{"compound": "SnHfS4", "space_group": "P2/m", "method": "r2SCAN+rVV10", "mean Bader basin volume (Hf) [Å³]": 12.1, "mean Bader basin volume (Sn) [Å³]": 14.3, "mean Bader basin volume (S) [Å³]": 27.8}
{"compound": "Mn2CsP2", "space_group": "I4/mmm", "method": "r²SCAN", "mean Bader basin volume (Cs) [Å³]": 36.1, "mean Bader basin volume (Mn) [Å³]": 13.2, "mean Bader basin volume (P) [Å³]": 29.6}
{"compound": "SnLa12Si6", "space_group": "Im-3", "method": "r²SCAN", "mean Bader basin volume (La) [Å³]": 29.4, "mean Bader basin volume (Sn) [Å³]": 49.8, "mean Bader basin volume (Si) [Å³]": 28.8}
{"compound": "InMgLiBr6", "space_group": "P-31c", "method": "r2SCAN+rVV10", "mean Bader basin volume (Li) [Å³]": 4.2, "mean Bader basin volume (Mg) [Å³]": 5.9, "mean Bader basin volume (In) [Å³]": 15.0, "mean Bader basin volume (Br) [Å³]": 35.8}
{"compound": "RhNiCr2", "space_group": "P4/mmm", "method": "r²SCAN", "mean Bader basin volume (Cr) [Å³]": 10.5, "mean Bader basin volume (Ni) [Å³]": 12.6, "mean Bader basin volume (Rh) [Å³]": 16.8}
{"compound": "SnMn4Hf", "space_group": "F-43m", "method": "r²SCAN", "mean Bader basin volume (Hf) [Å³]": 15.4, "mean Bader basin volume (Mn) [Å³]": 14.3, "mean Bader basin volume (Sn) [Å³]": 22.0}
{"compound": "In3Pd6Mn", "space_group": "P2_1/m", "method": "r²SCAN", "mean Bader basin volume (Mn) [Å³]": 11.7, "mean Bader basin volume (Pd) [Å³]": 17.6, "mean Bader basin volume (In) [Å³]": 15.6}
{"compound": "InZr2ScB", "space_group": "P4/mmm", "method": "r²SCAN", "mean Bader basin volume (Sc) [Å³]": 12.0, "mean Bader basin volume (Zr) [Å³]": 17.1, "mean Bader basin volume (In) [Å³]": 36.3, "mean Bader basin volume (B) [Å³]": 18.5}
{"compound": "AlTa4C2As", "space_group": "P-6m2", "method": "r²SCAN", "mean Bader basin volume (Ta) [Å³]": 13.8, "mean Bader basin volume (Al) [Å³]": 17.5, "mean Bader basin volume (C) [Å³]": 11.3, "mean Bader basin volume (As) [Å³]": 18.9}
{"compound": "MoCaO3", "space_group": "P-1", "method": "r2SCAN+U", "mean Bader basin volume (Ca) [Å³]": 11.5, "mean Bader basin volume (Mo) [Å³]": 10.5, "mean Bader basin volume (O) [Å³]": 12.7}
{"compound": "NpK2RbCl6", "space_group": "P2_1/c", "method": "r2SCAN+U", "mean Bader basin volume (Rb) [Å³]": 28.3, "mean Bader basin volume (K) [Å³]": 22.9, "mean Bader basin volume (Np) [Å³]": 21.1, "mean Bader basin volume (Cl) [Å³]": 38.2}
{"compound": "PuAgKTe3", "space_group": "Cmcm", "method": "r2SCAN+rVV10", "mean Bader basin volume (K) [Å³]": 22.2, "mean Bader basin volume (Ag) [Å³]": 22.6, "mean Bader basin volume (Pu) [Å³]": 21.8, "mean Bader basin volume (Te) [Å³]": 42.7}
{"compound": "Au4Pd3Y", "space_group": "I4/mmm", "method": "r²SCAN", "mean Bader basin volume (Y) [Å³]": 13.1, "mean Bader basin volume (Pd) [Å³]": 16.5, "mean Bader basin volume (Au) [Å³]": 19.3}
{"compound": "Tl2AtBr", "space_group": "R-3m", "method": "r2SCAN+rVV10", "mean Bader basin volume (Tl) [Å³]": 33.4, "mean Bader basin volume (At) [Å³]": 53.2, "mean Bader basin volume (Br) [Å³]": 38.7}
{"compound": "C5H8N2", "space_group": "P2_1/c", "method": "r2SCAN+rVV10", "mean Bader basin volume (C) [Å³]": 9.8, "mean Bader basin volume (H) [Å³]": 6.2, "mean Bader basin volume (N) [Å³]": 13.5}
{"compound": "MgPb2SrCl8", "space_group": "P2/m", "method": "r2SCAN+rVV10", "mean Bader basin volume (Sr) [Å³]": 19.3, "mean Bader basin volume (Pb) [Å³]": 24.0, "mean Bader basin volume (Mg) [Å³]": 5.7, "mean Bader basin volume (Cl) [Å³]": 33.5}